Computed values

Q: What does GGA-PBE give for La3Ge2N3O4 (space group #71) (cell parameters taken from La3Ti2N3O4) (remark: doubtful)?
A: The D(E) averaged from about 0.4 eV below to about 0.4 eV above E_F is 0.057 states/eV per atom.

Task: estimate the HSE result for SnPbS2 (space group #227) (remark: doubtful: it includes the strain energy of another functional's geometry).
Answer: ΔE relative to the R-3m configuration 0.011 meV/atom

Task: estimate the GGA-PBE result for a sheet of Sb2Te3 (biaxially strained in plane by +1%) (remark: without LO-TO splitting).
Answer: highest phonon wavenumber at q = 0 (without LO–TO splitting) 166 cm-1

Task: estimate the GGA-PBE result for Lu2O3 (space group #164) (cell parameters taken from La2O3).
Answer: mean nearest-neighbour (NN) spacing 2.378 Å and average of the 7 shortest interatomic distances from the Lu site 2.538 Å